{"compound": "C9H13Ga", "space_group": "P-1, #2", "method": "r²SCAN+rVV10", "electron band mass [m_e]": 3.10}
{"compound": "Tl3Dy3HfS8", "space_group": "R-3m, #166", "method": "r²SCAN+rVV10", "electron band mass [m_e]": 0.61}
{"compound": "Ba(OH)Br", "space_group": "P6_3mc, #186", "method": "r2SCAN", "electron band mass [m_e]": 0.39}
{"compound": "Fe3OF5", "space_group": "Cmmm, #65", "method": "r²SCAN+U", "electron band mass [m_e]": 44.00}
{"compound": "Ba3Al10TiO20", "space_group": "C2/m, #12", "method": "r2SCAN", "electron band mass [m_e]": 5.30}
{"compound": "CsNaPuBr6", "space_group": "P-31c, #163", "method": "r²SCAN+rVV10", "electron band mass [m_e]": 36.00}
{"compound": "C14H12BBrN2O2", "space_group": "C2/m, #12", "method": "r²SCAN+rVV10", "electron band mass [m_e]": 21.00}
{"compound": "InWO4", "space_group": "P2_1/c, #14", "method": "r²SCAN+U", "electron band mass [m_e]": 1.50}
{"compound": "Li4CuTeO6", "space_group": "C2", "method": "r2SCAN", "electron band mass [m_e]": 16.00}
{"compound": "C12H10Br2N2Zn", "space_group": "P-1, #2", "method": "r²SCAN+rVV10", "electron band mass [m_e]": 3.30}
{"compound": "Rb2RhAgH6", "space_group": "P-3m1, #164", "method": "r2SCAN", "electron band mass [m_e]": 0.81}
{"compound": "BaIr4S8", "space_group": "C2/m, #12", "method": "r2SCAN", "electron band mass [m_e]": 2.00}
{"compound": "PbVBr4", "space_group": "C2/m, #12", "method": "r²SCAN+U+rVV10", "electron band mass [m_e]": 1.40}
{"compound": "Ca5In2P6", "space_group": "Pbam", "method": "r2SCAN", "electron band mass [m_e]": 0.42}
{"compound": "C5H9Al3FN2O12P3", "space_group": "P-1, #2", "method": "r²SCAN+rVV10", "electron band mass [m_e]": 19.00}
{"compound": "AgF2", "space_group": "Pbcn, #60", "method": "r²SCAN+rVV10", "electron band mass [m_e]": 5.10}